Formula  Space group  Theory  Incompressibility [GPa]
KCdP  P6_3/mmc, #194  PBEsol+D3(BJ)  37
GaBiTeSe  Cm, #8  MACE-MPA-0 (machine-learned potential)  27
HfLiNi  I4mm  PET-OMat-S (machine-learned potential)  79
Y4Ru3Pd  P4/mmm, #123  PET-OMat-S (machine-learned potential)  105
Cu2HgIn2S5  Cm, #8  PET-OMAD-S (machine-learned potential)  68
Cd2Zn  C2/m  DFT (PBEsol)  56
MgCd2S3  Immm, #71  PET-OMAD-S (machine-learned potential)  79
Sc3PtZn2  P-3m1  DFT (PBEsol)  105
TiTe3  P2_1/m, #11  rVV10  33
Sc3ZnAl3Si2  P-62m  DFT (PBEsol)  100
LuSbO4  P2/c, #13  MACE-MPA-0 (machine-learned potential)  134
HfSn3S6Se2  C2/m, #12  PET-OMat-S (machine-learned potential)  35